| formula | space group | case | functional | remark | result |
|---|---|---|---|---|---|
| sodium tin phosphide (Na$_{8}$SnP$_{4}$) | Fd-3m | - | r2SCAN | - | rms displacement along one axis at 298 K (Na) 0.158 Å; rms displacement along one axis at 298 K (Sn) 0.105 Å; rms displacement along one axis at 298 K (P) 0.115 Å |
| ordered In$_{0.5}$Ga$_{0.5}$As | I-42d | conduction electrons | r²SCAN + SOC | The undoped crystal's own electrons and holes change the coefficient by 10 μV/K or more up to 10¹⁸ per cm³ at 900 K, and the second set's often at heavier doping and lower temperature too. Those values hang on the gap, and on giving electrons and holes the same relaxation time. r2SCAN usually makes a gap too narrow. HSE06 gives these bands a gap of 0.80 eV | Seebeck coefficient at 900 K (doping 1e+18 per cm³) -205 μV/K; Seebeck coefficient at 900 K (doping 1e+19 per cm³) -110 μV/K |
| SrAl2Sb2 | R-3m | electrons | HSE06 + SOC | - | Seebeck coefficient at 600 K (doping 1e+18 per cm³) -142 μV/K; Seebeck coefficient at 600 K (doping 1e+19 per cm³) -362 μV/K; Seebeck coefficient at 600 K (doping 1e+20 per cm³) -199 μV/K; Seebeck coefficient at 600 K (doping 1e+21 per cm³) -60 μV/K |
| Mg2Ga2SeS4 | P-3m1 | - | r²SCAN and r²SCAN+rVV10 | - | electronic permittivity 5.42; ionic permittivity 4.23; refractive index 2.33; birefringence 0.048; reflectance below the gap 0.159; electronic polarisability 26.3 Å³ per formula unit |
| YAg2SbS4 | P2/m | - | HSE06 + SOC | - | undoped carriers of each sign (600 K) 1e+16 per cm³; undoped carriers of each sign (900 K) 3.2e+17 per cm³ |
| barium iron titanium oxide (Ba$_{2}$Fe$_{2}$Ti$_{4}$O$_{13}$) | C2/m | - | r²SCAN+U | - | nearest neighbours (Ti–O) 1.80 Å; nearest neighbours (Fe–O) 1.92 Å; nearest neighbours (Ba–O) 2.69 Å |
| copper manganese gallium sulfide (CuMnGaS$_{3}$) | Cm | - | r²SCAN and HSE06 | - | largest shear thickness coupling k2 0.9 %; largest clamped film e31f 0.19 C/m²; largest harvesting figure 0.48 GPa |
| nickel platinum selenide (NiPt$_{2}$Se$_{6}$) | C2/m | evaluated at temperature T = 300 K | r²SCAN+rVV10 | - | frequency below which heat is carried (50%) 51 cm-1; frequency below which heat is carried (90%) 100 cm-1 |
| magnesium niobium oxide (MgNb$_{4}$O$_{10}$) | P1 | - | HSE06 + SOC | - | undoped carriers of each sign (600 K) 2.5e+15 per cm³; undoped carriers of each sign (900 K) 2.7e+17 per cm³ |
| barium bismuth fluoride (BaBi$_{2}$F$_{8}$) | C2/m | conduction electrons | r²SCAN + SOC | - | Seebeck coefficient at 600 K (doping 1e+18 per cm³) -768 μV/K; Seebeck coefficient at 600 K (doping 1e+19 per cm³) -570 μV/K; Seebeck coefficient at 600 K (doping 1e+20 per cm³) -371 μV/K; Seebeck coefficient at 600 K (doping 1e+21 per cm³) -173 μV/K |
| Pb$_{2}$O(OH)I | C2/m | conduction electrons | r²SCAN + SOC | - | Seebeck coefficient at 300 K (doping 1e+18 per cm³) -468 μV/K; Seebeck coefficient at 300 K (doping 1e+19 per cm³) -274 μV/K; Seebeck coefficient at 300 K (doping 1e+20 per cm³) -113 μV/K; Seebeck coefficient at 300 K (doping 1e+21 per cm³) -42 μV/K |
| CoGaTeO$_{6}$ | P4$_{2}$nm | - | r²SCAN+U | - | largest longitudinal e 0.15 C/m²; largest longitudinal d 0.5 pC/N; largest shear d 1.2 pC/N; size of hydrostatic d 0.2 pC/N; largest longitudinal g 5.4 mV m/N; largest thickness coupling k2 0.1 % |
| SrCaMnGaO$_{5}$ | C2 | - | r²SCAN+U | - | spontaneous polarisation 36.6 μC/cm²; switching barrier upper bound 62.1 meV/atom |
| strontium magnesium antimonide (SrMg$_{5}$Sb$_{4}$) | P-3m1 | - | r²SCAN + SOC | The undoped crystal's own electrons and holes change the coefficient by 10 μV/K or more up to 10¹⁸ per cm³ at 600 K and up to 10¹⁹ at 900 K, and the second set's often at heavier doping and lower temperature too. Those values hang on the gap, and on giving electrons and holes the same relaxation time. r2SCAN usually makes a gap too narrow. HSE06 gives these bands a gap of 0.71 eV | undoped conductivity over relaxation time (a, 600 K) 0.011 ×10¹⁸ per Ω m s; undoped conductivity over relaxation time (a, 900 K) 0.18 ×10¹⁸ per Ω m s; undoped conductivity over relaxation time (c, 600 K) 0.011 ×10¹⁸ per Ω m s; undoped conductivity over relaxation time (c, 900 K) 0.13 ×10¹⁸ per Ω m s |
| cadmium indium tin arsenide (CdIn$_{2}$SnAs$_{4}$) | I-42m | positive charge carriers (holes) | r²SCAN + SOC | The undoped crystal's own electrons and holes change the coefficient by 10 μV/K or more up to 10¹⁹ per cm³ at 300 K, up to 10¹⁹ at 600 K and up to 10²⁰ at 900 K, and the second set's often at heavier doping and lower temperature too. Those values, of which some even have their sign reversed, hang on the gap, and on giving electrons and holes the same relaxation time. r2SCAN usually makes a gap too narrow. HSE06 gives these bands a gap of 0.30 eV | Seebeck coefficient at 900 K (doping 1e+18 per cm³) -52 μV/K; Seebeck coefficient at 900 K (doping 1e+19 per cm³) 73 μV/K; Seebeck coefficient at 900 K (doping 1e+20 per cm³) 234 μV/K; Seebeck coefficient at 900 K (doping 1e+21 per cm³) 110 μV/K |
| La2N2Se | C2/c | electrons | HSE06 + SOC | - | Seebeck coefficient at 900 K (doping 1e+18 per cm³) -711 μV/K; Seebeck coefficient at 900 K (doping 1e+19 per cm³) -524 μV/K; Seebeck coefficient at 900 K (doping 1e+20 per cm³) -333 μV/K; Seebeck coefficient at 900 K (doping 1e+21 per cm³) -159 μV/K |